First-principles data

According to PBE+D3(BJ), SrPbAsI (Pmm2, No. 25) has a calculated VBM–CBM gap of 0.2 eV.